Calculated properties

r2SCAN+rVV10 gives CoI2 (space group P42/nmc) a magnetic moment of 0.00 μB/atom. r2SCAN meta-GGA predicts that Li7Zn6Pb3 (space group P-43m) has a heat of formation of -0.20 eV/atom. r2SCAN meta-GGA gives La2Y4Os9Al3 (space group R-3m) an average volume per atom of 18.5 A^3/atom. HSE06 hybrid DFT gives Rb2Pt3O4 (space group R-3m) a heat of formation of -0.76 eV/atom. HSE06 hybrid DFT gives Lu2 Mg1 S4 (space group Pnma) a calculated bandgap energy of 3.54 eV. r2SCAN meta-GGA predicts that Bi1 Lu3 O3 (space group Imm2) has an average volume per atom of 18.7 A^3/atom. HSE06 hybrid DFT predicts that Cu1 Te1 Tl1 (space group Pnma) has a calculated bandgap energy of 0.78 eV. HSE06 hybrid DFT predicts that Ca2 S3 Th1 (space group P3̄m1) has a calculated bandgap energy of 0.00 eV. r2SCAN+rVV10 fit to orders predicts that Br2 Co5 S4 (space group P4̄m2) (transition: Néel) has a Weiss temperature θ from a fit to spin-configuration energies of -989 K. r2SCAN meta-GGA predicts that L10 VRh has a heat of formation of -0.40 eV/atom. r2SCAN meta-GGA gives In1 N1 Th3 (space group Pm3̄m) a bulk modulus K of 99 GPa. DFT (PBE) predicts that Cs4 Mn1 Pb1 S4 (space group I222) has a calculated minimum direct band gap of 1.85 eV. DFT (PBE) predicts that CoAs2 (space group P21/c) has a magnetic moment of 0.00 μB/atom. r2SCAN meta-GGA predicts that Ag1 Sc1 Te2 (space group R3̄m) has a calculated minimum direct band gap of 1.15 eV. HSE06 hybrid DFT predicts that Cu1 S1 Tl1 (space group P2₁3) has a calculated bandgap energy of 1.79 eV. DFT (PBE) gives CsBaSnSbTe2 (space group Cmcm) a heat of formation of -0.85 eV/atom. In experiments on Ge1 Hg2 Se4 (I-4), the density is 7.09 g/cm³ (tetragonal, low-temperature modification, direct experimental density, not X-ray). r2SCAN+rVV10 predicts that Ge1 Hg2 Se4 (space group I4̄) has a calculated density of 7.09 g/cm^3, a formation energy with respect to competing phases of -13 meV per atom and a cohesive energy E_c of 2.62 eV/atom. r2SCAN meta-GGA predicts that Li2HgS2 (space group I4/mmm) has a heat of formation of -0.98 eV/atom. r2SCAN meta-GGA gives YbSn (space group P4/mmm) a bulk modulus K of 51 GPa. r2SCAN meta-GGA predicts that B1 Hf1 Ni1 Os1 (space group Pmma) has a magnetic moment of 0.00 μB/atom. r2SCAN meta-GGA predicts that Li2SrAuSb (space group I4mm) has a calculated density of 5.79 g/cm^3, a formation energy with respect to competing phases of 147 meV per atom, a cohesive energy E_c of 2.93 eV/atom and a DOS(E_F) of 0.34 per eV per atom. r2SCAN+U gives Al1 Co1 F6 Li1 (space group R3) a calculated bandgap energy of 4.06 eV. r2SCAN meta-GGA gives Li2Cu2IrO6 (space group C2/m) a calculated bandgap energy of 0.40 eV. HSE06 hybrid DFT predicts that Cl1 Dy1 O3 Ti1 (space group C2/m) (remark: 4f levels left out) has a calculated minimum direct band gap of 4.96 eV.